First-principles data

| formula | symmetry | case | functional | result |
|---|---|---|---|---|
| Sr₂BN₂F | Pnma | terbium replacing strontium, Wyckoff position 4c at (0.03, 0.25, 0.16), growth conditions giving the defect its lowest formation energy | r2SCAN with HSE06 band edges | formation energy with Fermi level in mid gap -0.16 eV |
| LiRhF₆ | R3̄ | (011̄2) face, F termination above 2 F, from the bulk band edges | r²SCAN | ionization potential 8.66 eV |
| CrNbS₅ | P2₁/m | (101) face, S termination above S, S and S | r2SCAN+rVV10 | moment within spheres of topmost atoms (Cr) 2.59 μB |
| CuAlSeS | Cc | (010) surface, ending in AlSeS over Cu | r²SCAN | outer atoms move out from slab middle (Se) 0.05 Å; outer atoms move out from slab middle (S) 0.28 Å; outer atoms move out from slab middle (Al) -0.60 Å |